First-principles data

HSE06+BSE predicts that barium zincate (P4/nmm) has a reflectance at 589 nm of 13.51 % and a refractive index at 589 nm of 2.162.
DFT-LDA predicts that PdS₆Br₂ (P1̄) has a volume of 21.1 Å³/atom.
GGA-PBEsol predicts that divanadium nitride (P4₂/mnm) has a volume of 10.4 Å³/atom.
r2SCAN meta-GGA gives Ni₂Sr₂As₂N (C2/m) (uniaxially strained by +2% along [001]) a longest distance from As to its first shell of neighbours of 2.402 Å and a mean transverse strain of -0.403 %.